1. adsorbate-free Cu (111) facet, surface Cu atom (bonded to 9 Cu, and to In of the adsorbate; level with the adsorbate-free surface's top heavy atom; one of 3 alike) beside intact adsorbed (3-dimethylaminopropyl)dimethylindium, adsorbed at a surface density of 1.14 × 10¹⁴ per cm²: r²SCAN on r²SCAN+rVV10 geometries (remark: partly dissociated, with a bond stretched by over 18%; at best metastable, as a reacted form is lower) initial-state Bader charge of Cu (no core hole) -0.05 e, Bader charge of Cu with the core hole (hole charge included) 0.45 e, peak-to-peak variation of the initial-state copper 2p3/2 shift among like atoms 0.12 eV